CH$_{3}$CHCH$_{2}$ adsorbate on the Co/Si-terminated CoSi$_{2}$(110) facet / r²SCAN+rVV10//rev-vdW-DF2 (remark: the same calculation in rev-vdW-DF2 missed its lab check) / adsorption energy E$_{ads}$ (negative = bound): -1.53 eV / ΔE$_{f}$ [CH$_{4}$(g)/H$_{2}$(g) reference]: 1.64 eV
CH$_{3}$C(CH$_{2}$)NH$_{2}$ on Cu(111) / RPBE//rev-vdW-DF2 (remark: the same calculation in rev-vdW-DF2 missed its lab check) / adsorption energy E$_{ads}$ (negative = bound): 0.05 eV / formation energy referenced to gas-phase CH$_{4}$, NH$_{3}$ and H$_{2}$: 3.70 eV
Ru(CH2CHCHCH2)(PhEt) adsorbed on Ru(10-11), PhEt: ethylbenzene / r²SCAN+rVV10//rev-vdW-DF2 (remark: the same calculation in rev-vdW-DF2 missed its lab check) / adsorption energy E$_{ads}$ (negative = bound): -5.69 eV / formation energy, ΔE$_{form}$, using solid Ru, CH$_{4}$ gas and H$_{2}$ gas as references: 8.92 eV
(2,4-dimethylpentadienyl)(ethylcyclopentadienyl)ruthenium adsorbed on amorphous Al2O3 with 7.2 OH per nm², associative (non-dissociative) adsorption at 0.90 nm⁻² / rev-vdW-DF2//r²SCAN+rVV10 (remark: not checked against measurements; one small patch, and a learned potential made the glass; the surface is metastable, as it has a lower form) / adsorption energy (negative if bound): -1.15 eV